Calculated properties

ordered Mn2FeGe0.5Si0.5 (space group P-4m2, No. 115) (at 16 GPa) was studied in GGA-PBEsol (remark: without LO-TO splitting), where its highest-frequency Γ mode without LO–TO splitting equals 410 cm⁻¹.
Within GGA-PBEsol, ditantalum silicide (space group I4/mcm, No. 140) (+1.2% biaxial strain in the (110) plane) (remark: without LO-TO splitting) is found to have a highest-frequency Γ mode without LO–TO splitting of 421 cm⁻¹.
Within MACE-MPA-0 (machine-learned potential), Ta2Se3 (space group P21/m, No. 11) (+1.2% biaxial strain in the (100) plane) (remark: without LO-TO splitting) is found to have a highest-frequency Γ mode without LO–TO splitting of 239 cm⁻¹.
Within EAM (force field), PdPt3Ag (space group C2/c) (remark: without LO-TO splitting) is found to have a highest-frequency Γ mode without LO–TO splitting of 211 cm⁻¹.